{"compound": "Pd₂Mg₃Sc", "space_group": "Pmc2₁", "method": "DFT-r2SCAN", "scandium 3d occupation number per atom": 1.8, "occupied Sc 3d band centre relative to E_F [eV]": -1.95, "palladium 4d occupation number per atom": 9.6, "occupied Pd 4d band centre relative to E_F [eV]": -3.46}
{"compound": "VRbCl₂F", "space_group": "P4/mmm", "method": "DFT-HSE06", "magnitude of the largest V magnetic moment within atomic spheres [μB]": 2.24}
{"compound": "Mn₂ScB₂", "space_group": "I4/mmm", "method": "DFT-r2SCAN", "bulk elastic modulus [GPa]": 144}
{"compound": "PtLuP", "space_group": "P-6m2", "method": "DFT-r2SCAN", "ε_1 at 633 nm": 3.4, "imaginary part of the dielectric function at 633 nm": 15}
{"compound": "Pd₄Si", "space_group": "Fdd2", "method": "DFT-r2SCAN", "ħω_p (intraband, unscreened) [eV]": 4.46, "smallest principal value of unscreened ħω_p [eV]": 4.03, "−ε_1/ε_2 at 633 nm": 0.28, "solar energy absorption of an opaque layer [%]": 39, "daylight transmission at 10 nm thickness [%]": 27, "spectral extent of optical hyperbolicity [eV]": 0.00}
{"compound": "vacancy-ordered double perovskite HfCs₂I₆", "method": "r2SCAN+rVV10", "formation energy relative to the convex hull [meV per atom]": 0.0, "cohesive energy of the solid [eV/atom]": 3.34, "crystal density [g/cc]": 5.16, "formation energy with SOC [eV/atom]": -1.444}
{"compound": "ZrGeTe₃Se", "space_group": "Cmc2₁", "method": "r2SCAN+rVV10 shifted to the HSE06 gap", "index of refraction along a at a wavelength of 589 nm": 4.02, "index of refraction for b-polarized light (589 nm)": 3.79, "refractive index for 589 nm light polarised parallel to the c-axis": 4.16}
{"compound": "hexagonal ScFeO₃", "method": "r2SCAN+U", "valence-band separation E_v1 − E_v2 within the VBM spin channel [eV]": 0.00}
{"compound": "Ga₃PdCa₂", "space_group": "P6₃/mmc", "method": "DFT-r2SCAN", "ε_2^inter(3 eV)": 12, "ε_2^inter(5 eV)": 6.9}
{"compound": "PaNd₂Rb₂S₆", "space_group": "C2/m", "method": "r2SCAN+rVV10", "atomic volume [A^3/atom]": 31}
{"compound": "Ga₄Ir₄Mg₃", "space_group": "Immm", "method": "DFT-r2SCAN", "average Bader volume of Mg [Å3]": 5.5, "average Bader volume of Ir [Å3]": 25.7, "average Bader volume of Ga [Å3]": 14.1}
{"compound": "AlNbTa₂B₈", "space_group": "P6/mmm", "method": "DFT-r2SCAN", "formation enthalpy [eV/atom]": -0.5}
{"compound": "ZrAgLi₂F₈", "space_group": "I-4", "method": "DFT-r2SCAN", "electron DOS mass m_de [m0]": 19, "effective density of states for electrons at room temperature [per cm³]": 2e+21, "hole effective mass m_h* [m0]": 17, "effective hole mass for density of states calculations [m0]": 17, "effective density of states at the valence band edge at room temperature [per cm³]": 1.8e+21, "valence-band separation E_v1 − E_v2 within the VBM spin channel [eV]": 0.00}
{"compound": "C₁₅H₁₄N₂O₅W", "space_group": "P2₁", "method": "r2SCAN+rVV10", "formation energy relative to the convex hull [meV per atom]": 296, "cohesive energy of the solid [eV/atom]": 5.14, "crystal density [g/cc]": 2.06, "formation energy with SOC [eV/atom]": -0.260}
{"compound": "Tl2SnTe5", "space_group": "I4/mcm", "system": "119Sn Mössbauer spectrum", "method": "r2SCAN+rVV10", "Sn isomer shift δ (vs. CaSnO₃ or SnO₂) [mm/s]": 1.95, "QS(Sn) [mm/s]": 0.25, "V_zz at the Sn nucleus [×10²¹ V/m²]": -3.01, "asymmetry parameter η of the Sn EFG tensor": 0.00}
{"compound": "K₄IBr₂Cl", "space_group": "Imma", "method": "r2SCAN+SOC", "valence-band spin splitting Δ_v [meV]": 0.00, "VB spin-splitting coefficient α [eV Å]": 0.00, "spin-orbit-induced spin splitting in the conduction band [meV]": 0.00, "conduction-band spin-splitting coefficient α [eV Å]": 0.00}
{"compound": "BaAuSn2", "space_group": "Cmcm", "method": "DFT-r2SCAN", "density of states at the Fermi energy [per eV per atom]": 0.30}
{"compound": "TiY₂K₂S₆", "space_group": "C2/m", "method": "r2SCAN+rVV10", "energy separation between the two highest valence bands [eV]": 0.00}
{"compound": "Cu₂BaSb₂", "space_group": "I4/mmm", "method": "DFT-r2SCAN", "DOS at the Fermi level (SOC included) [per eV per atom]": 0.36}
{"compound": "CuPt₆Pd₅", "space_group": "Immm", "method": "DFT-r2SCAN", "bandgap calculated with spin–orbit coupling (SOC) [eV]": 0.00}
{"compound": "ZrMgAs₂", "space_group": "R-3m", "method": "DFT-r2SCAN", "orbital-resolved DOS at E_F for Zr 4d (eV⁻¹ per Zr atom)": 0.30, "orbital-resolved DOS at E_F for As 4s (eV⁻¹ per As atom)": 0.002, "orbital-resolved DOS at E_F for As 4p (eV⁻¹ per As atom)": 0.16}
{"compound": "Cd(SO2)2(AsF6)2", "space_group": "Fdd2", "method": "DFT-HSE06", "computed min. direct gap [eV]": 5.08, "bandgap calculated with spin–orbit coupling (SOC) [eV]": 5.08}
{"compound": "La6FeNiIn2", "space_group": "I4mm", "method": "DFT-r2SCAN", "ε_2^inter(0.5 eV)": 56, "ε_2^inter(0.75 eV)": 51, "ε_2^inter(1 eV)": 27, "ε_2^inter(1.25 eV)": 22, "ε_2^inter(1.5 eV)": 22, "ε_2^inter(2 eV)": 17}
{"compound": "Pd₂KRb₃As₂", "space_group": "Pm", "method": "r2SCAN+rVV10", "rubidium 4p occupation number per atom": 6.0, "occupied Rb 4p band centre relative to E_F [eV]": -12.21, "potassium 3p occupation number per atom": 6.0, "occupied K 3p band centre relative to E_F [eV]": -15.03, "palladium 4d occupation number per atom": 9.4, "occupied Pd 4d band centre relative to E_F [eV]": -2.31}